First-principles data

rev-vdW-DF2 gives Pt3PdGeSi3 (space group Pm) (+0.5% biaxial strain in the (010) plane) a density of states within about 0.2 eV of the Fermi energy of 0.256 states/eV per atom, an elastic strain energy of 0.509 meV atom⁻¹ and a mean in-plane stress σ∥ (positive = tensile) of 0.994 GPa.

SCAN predicts that Hf4Al2CN (space group P-3m1) has a density of states within about 0.2 eV of the Fermi energy of 0.334 states/eV per atom.

PBE predicts that SrEu3O4 (space group Pm-3m) has a density of states within about 0.2 eV of the Fermi energy of 0.564 states/eV per atom, a spin polarization near the Fermi level of 85.20 %, a modulus of rigidity (Hill average) of 61.66 GPa, a Young's modulus E in the Hill approximation of 151.3 GPa, a c11 of 187.4 GPa and a c12 of 44.96 GPa.

PW91 predicts that NiFe3O6 (space group R3) has a density of states within about 0.2 eV of the Fermi energy of 0.912 states/eV per atom, a spin polarization near the Fermi level of -35.03 % and a largest on-site spin moment of 1.352 μB.

LDA gives HfSe2 (space group P-3m1) (in the HfS2 lattice) a density of states within about 0.2 eV of the Fermi energy of 0.135 states/eV per atom.

PBEsol predicts that CoPt3Ge2Si2 (space group Pm) has a density of states within about 0.2 eV of the Fermi energy of 0.293 states/eV per atom.

PBEsol gives TiCoCu (space group Imma) a density of states within about 0.2 eV of the Fermi energy of 1.020 states/eV per atom.

PBE predicts that LaB6 (space group Pm-3m) has a density of states within about 0.2 eV of the Fermi energy of 0.132 states/eV per atom.

LDA gives SiMoO5 (space group Amm2) a density of states within about 0.2 eV of the Fermi energy of 0.167 states/eV per atom.

PBE gives WMoO6 (space group P4/mmm) (under 3 GPa pressure) a density of states within about 0.2 eV of the Fermi energy of 0.104 states/eV per atom.

SCAN gives V (space group Im-3m) (under 10 GPa pressure) a density of states within about 0.2 eV of the Fermi energy of 1.603 states/eV per atom and an average Fermi velocity of 4.325 10⁵ m/s.

PBE predicts that Sr2TiNbO6 (space group P4/mmm) ((001)-plane biaxial strain: -3%) has a density of states within about 0.2 eV of the Fermi energy of 0.194 states/eV per atom, an elastic strain energy of 30.12 meV atom⁻¹ and a mean in-plane stress σ∥ (positive = tensile) of -13.17 GPa.